According to r²SCAN with HSE06 band edges, GaN(000-1) contacted by HfNi2Ga (remark: this method failed its lab check) has an electron barrier height of 1.40 eV and a hole barrier height of 1.75 eV.